{"formula": "Al3Cu4Ti", "sg": "P4/mmm, tetragonal", "xc": "HSE06", "elastic constant C33 [GPa]": 159.5, "elastic constant C44 [GPa]": 80.02, "Poisson's ratio (Hill average)": 0.297, "longitudinal speed of sound in a polycrystal [km/s]": 5.871, "transverse speed of sound in a polycrystal [km/s]": 3.153, "elastic Debye temperature [K]": 440.6}
{"formula": "Nb2Ta2CN", "sg": "P-3m1, trigonal", "xc": "PBEsol", "elastic constant C33 [GPa]": 460.6, "elastic constant C44 [GPa]": 113.6, "Drude plasma energy (mean over directions) [eV]": 4.968, "Drude plasma energy (in the basal plane) [eV]": 4.753, "Drude plasma energy (along c) [eV]": 5.371, "resistivity times mean free path, ρλ (mean over directions) [10⁻¹⁶ Ω m²]": 11.55}
{"formula": "ordered IrGa0.2Al0.8", "sg": "P4/mmm, tetragonal", "xc": "PBEsol", "elastic constant C33 [GPa]": 350.9, "elastic constant C44 [GPa]": 117.7, "Poisson's ratio (Hill average)": 0.329, "longitudinal speed of sound in a polycrystal [km/s]": 5.146, "transverse speed of sound in a polycrystal [km/s]": 2.600, "elastic Debye temperature [K]": 365.1}
{"formula": "ZrNb4S9Te", "sg": "P3m1, trigonal", "xc": "HSE06+D3(BJ)", "elastic constant C33 [GPa]": 74.48, "elastic constant C44 [GPa]": 27.09, "Poisson's ratio (Hill average)": 0.207}
{"formula": "Cd7CaO8", "sg": "P3m1, trigonal", "xc": "PBEsol", "elastic constant C33 [GPa]": 88.93, "elastic constant C44 [GPa]": 19.71, "Poisson's ratio (Hill average)": 0.422, "longitudinal speed of sound in a polycrystal [km/s]": 4.363, "transverse speed of sound in a polycrystal [km/s]": 1.602, "elastic Debye temperature [K]": 214.2}
{"formula": "SnGa2Rh2", "sg": "P-3m1, trigonal", "xc": "PBEsol", "elastic constant C33 [GPa]": 269.5, "elastic constant C44 [GPa]": 21.14, "Poisson's ratio (Hill average)": 0.374, "longitudinal speed of sound in a polycrystal [km/s]": 4.551, "transverse speed of sound in a polycrystal [km/s]": 2.043, "elastic Debye temperature [K]": 267.9}
{"formula": "GaAgSe2", "sg": "P4_2/m, tetragonal", "xc": "r2SCAN", "elastic constant C33 [GPa]": 47.10, "elastic constant C44 [GPa]": 1.40, "Poisson's ratio (Hill average)": 0.299}
{"formula": "Ge2Sc2S2Te3", "sg": "R3m, rhombohedral", "xc": "rVV10", "elastic constant C33 [GPa]": 55.94, "elastic constant C44 [GPa]": 23.81, "Poisson's ratio (Hill average)": 0.335}
{"formula": "Ca2AsI", "sg": "R-3m, rhombohedral", "xc": "LDA", "elastic constant C33 [GPa]": 57.25, "elastic constant C44 [GPa]": 23.37, "Poisson's ratio (Hill average)": 0.242, "longitudinal speed of sound in a polycrystal [km/s]": 4.121, "transverse speed of sound in a polycrystal [km/s]": 2.405, "elastic Debye temperature [K]": 260.0}
{"formula": "Au4Lu", "sg": "I4/mmm, tetragonal", "xc": "PBEsol", "elastic constant C33 [GPa]": 184.4, "elastic constant C44 [GPa]": 43.44, "Poisson's ratio (Hill average)": 0.390, "longitudinal speed of sound in a polycrystal [km/s]": 3.268, "transverse speed of sound in a polycrystal [km/s]": 1.386, "elastic Debye temperature [K]": 173.9}
{"formula": "PtRhTa", "sg": "P6_3/mmc, hexagonal", "xc": "PBEsol", "elastic constant C33 [GPa]": 497.5, "elastic constant C44 [GPa]": 42.60, "Poisson's ratio (Hill average)": 0.381, "longitudinal speed of sound in a polycrystal [km/s]": 4.628, "transverse speed of sound in a polycrystal [km/s]": 2.028, "elastic Debye temperature [K]": 273.4}
{"formula": "ordered LaTe0.5S0.5", "sg": "P6_3/mmc, hexagonal", "xc": "PBEsol", "elastic constant C33 [GPa]": 115.8, "elastic constant C44 [GPa]": 60.57, "Poisson's ratio (Hill average)": 0.287, "longitudinal speed of sound in a polycrystal [km/s]": 4.359, "transverse speed of sound in a polycrystal [km/s]": 2.381, "elastic Debye temperature [K]": 258.9}
{"formula": "In2Zr4BO", "sg": "P-3m1, trigonal", "xc": "PBEsol", "elastic constant C33 [GPa]": 205.0, "elastic constant C44 [GPa]": 72.39, "Poisson's ratio (Hill average)": 0.261, "longitudinal speed of sound in a polycrystal [km/s]": 5.372, "transverse speed of sound in a polycrystal [km/s]": 3.057, "elastic Debye temperature [K]": 384.9}
{"formula": "CaPdCuGe2", "sg": "I-4m2", "xc": "PBEsol", "elastic constant C33 [GPa]": 151.1, "elastic constant C44 [GPa]": 35.01, "Drude plasma energy (mean over directions) [eV]": 5.685, "Drude plasma energy (in the basal plane) [eV]": 5.268, "Drude plasma energy (along c) [eV]": 6.438, "resistivity times mean free path, ρλ (mean over directions) [10⁻¹⁶ Ω m²]": 11.24}
{"formula": "PbRaTeO6", "sg": "P312, trigonal", "xc": "PBEsol", "elastic constant C33 [GPa]": 89.07, "elastic constant C44 [GPa]": 30.60, "Poisson's ratio (Hill average)": 0.323, "longitudinal speed of sound in a polycrystal [km/s]": 4.151, "transverse speed of sound in a polycrystal [km/s]": 2.123, "elastic Debye temperature [K]": 274.5}
{"formula": "InAuZr", "sg": "P6_3mc, hexagonal", "xc": "HSE06", "elastic constant C33 [GPa]": 129.5, "elastic constant C44 [GPa]": 61.39, "Poisson's ratio (Hill average)": 0.278, "longitudinal speed of sound in a polycrystal [km/s]": 4.154, "transverse speed of sound in a polycrystal [km/s]": 2.304, "elastic Debye temperature [K]": 277.2}
{"formula": "MgCaCs2As2", "sg": "P-4m2, tetragonal", "xc": "PBEsol", "elastic constant C33 [GPa]": 30.93, "elastic constant C44 [GPa]": 9.74, "Poisson's ratio (Hill average)": 0.244, "longitudinal speed of sound in a polycrystal [km/s]": 3.184, "transverse speed of sound in a polycrystal [km/s]": 1.852, "elastic Debye temperature [K]": 191.4}
{"formula": "SrInN", "sg": "P4/nmm", "xc": "LDA", "elastic constant C33 [GPa]": 175.3, "elastic constant C44 [GPa]": 48.13, "Poisson's ratio (Hill average)": 0.233, "longitudinal speed of sound in a polycrystal [km/s]": 4.746, "transverse speed of sound in a polycrystal [km/s]": 2.801, "elastic Debye temperature [K]": 342.5}
{"formula": "AlHfSi", "sg": "P-62m, hexagonal", "xc": "PBEsol", "elastic constant C33 [GPa]": 197.1, "elastic constant C44 [GPa]": 66.56, "Poisson's ratio (Hill average)": 0.370, "longitudinal speed of sound in a polycrystal [km/s]": 4.826, "transverse speed of sound in a polycrystal [km/s]": 2.191, "elastic Debye temperature [K]": 290.5}
{"formula": "ZnRhLa2C", "sg": "P4/mmm, tetragonal", "xc": "PBEsol", "elastic constant C33 [GPa]": 305.5, "elastic constant C44 [GPa]": 27.97, "Drude plasma energy (mean over directions) [eV]": 4.393, "Drude plasma energy (in the basal plane) [eV]": 3.940, "Drude plasma energy (along c) [eV]": 5.180, "resistivity times mean free path, ρλ (mean over directions) [10⁻¹⁶ Ω m²]": 13.49}
{"formula": "In2SbSe", "sg": "P4/mmm", "xc": "HSE06", "elastic constant C33 [GPa]": 92.74, "elastic constant C44 [GPa]": 25.52, "Poisson's ratio (Hill average)": 0.289, "longitudinal speed of sound in a polycrystal [km/s]": 3.753, "transverse speed of sound in a polycrystal [km/s]": 2.043, "elastic Debye temperature [K]": 227.9}
{"formula": "CrTi4", "sg": "I4/m, tetragonal", "xc": "PBEsol", "elastic constant C33 [GPa]": 237.1, "elastic constant C44 [GPa]": 34.48, "Poisson's ratio (Hill average)": 0.356, "longitudinal speed of sound in a polycrystal [km/s]": 5.841, "transverse speed of sound in a polycrystal [km/s]": 2.760, "elastic Debye temperature [K]": 371.6}
{"formula": "GaPt2Ti", "sg": "P6_3/mmc, hexagonal", "xc": "HSE06", "elastic constant C33 [GPa]": 338.1, "elastic constant C44 [GPa]": 33.91, "Poisson's ratio (Hill average)": 0.366, "longitudinal speed of sound in a polycrystal [km/s]": 4.621, "transverse speed of sound in a polycrystal [km/s]": 2.127, "elastic Debye temperature [K]": 283.7}
{"formula": "Al2Cd2Se5", "sg": "P-3m1, trigonal", "xc": "LDA", "elastic constant C33 [GPa]": 54.73, "elastic constant C44 [GPa]": 13.50, "Poisson's ratio (Hill average)": 0.301}
{"formula": "NiCaSiGe2", "sg": "I4mm, tetragonal", "xc": "PBEsol", "elastic constant C33 [GPa]": 149.6, "elastic constant C44 [GPa]": 50.59, "Drude plasma energy (mean over directions) [eV]": 5.099, "Drude plasma energy (in the basal plane) [eV]": 5.414, "Drude plasma energy (along c) [eV]": 4.402, "resistivity times mean free path, ρλ (mean over directions) [10⁻¹⁶ Ω m²]": 14.13}
{"formula": "MgCdHg2Te4", "sg": "I-42m", "xc": "PBEsol", "elastic constant C33 [GPa]": 50.09, "elastic constant C44 [GPa]": 18.58, "Poisson's ratio (Hill average)": 0.351, "longitudinal speed of sound in a polycrystal [km/s]": 3.014, "transverse speed of sound in a polycrystal [km/s]": 1.443, "elastic Debye temperature [K]": 148.8}
{"formula": "PbAl4Ni", "sg": "P4/mmm, tetragonal", "xc": "PBEsol", "elastic constant C33 [GPa]": 50.94, "elastic constant C44 [GPa]": 8.12, "Poisson's ratio (Hill average)": 0.386, "longitudinal speed of sound in a polycrystal [km/s]": 3.879, "transverse speed of sound in a polycrystal [km/s]": 1.673, "elastic Debye temperature [K]": 210.5}
{"formula": "AuNbTa", "sg": "P4/nmm, tetragonal", "xc": "PBEsol", "elastic constant C33 [GPa]": 300.6, "elastic constant C44 [GPa]": 46.02, "Drude plasma energy (mean over directions) [eV]": 4.811, "Drude plasma energy (in the basal plane) [eV]": 4.951, "Drude plasma energy (along c) [eV]": 4.518, "resistivity times mean free path, ρλ (mean over directions) [10⁻¹⁶ Ω m²]": 10.69}
{"formula": "Mg2Ag2Sr3P4", "sg": "P-3m1, trigonal", "xc": "HSE06", "elastic constant C33 [GPa]": 90.77, "elastic constant C44 [GPa]": 38.59, "Poisson's ratio (Hill average)": 0.219, "longitudinal speed of sound in a polycrystal [km/s]": 5.194, "transverse speed of sound in a polycrystal [km/s]": 3.115, "elastic Debye temperature [K]": 358.8}
{"formula": "GaYO3", "sg": "R32, rhombohedral", "xc": "PBEsol", "elastic constant C33 [GPa]": 216.3, "elastic constant C44 [GPa]": 59.98, "Poisson's ratio (Hill average)": 0.335, "longitudinal speed of sound in a polycrystal [km/s]": 6.722, "transverse speed of sound in a polycrystal [km/s]": 3.349, "elastic Debye temperature [K]": 489.1}
{"formula": "Ni3InSn2", "sg": "P6/mmm", "xc": "PBEsol", "elastic constant C33 [GPa]": 247.3, "elastic constant C44 [GPa]": 56.07, "Poisson's ratio (Hill average)": 0.302, "longitudinal speed of sound in a polycrystal [km/s]": 4.851, "transverse speed of sound in a polycrystal [km/s]": 2.582, "elastic Debye temperature [K]": 335.5}
{"formula": "Ti2HfC2", "sg": "R-3m, rhombohedral", "xc": "PBEsol", "elastic constant C33 [GPa]": 279.0, "elastic constant C44 [GPa]": 25.81, "Drude plasma energy (mean over directions) [eV]": 3.143, "Drude plasma energy (in the basal plane) [eV]": 3.448, "Drude plasma energy (along c) [eV]": 2.419, "resistivity times mean free path, ρλ (mean over directions) [10⁻¹⁶ Ω m²]": 17.63}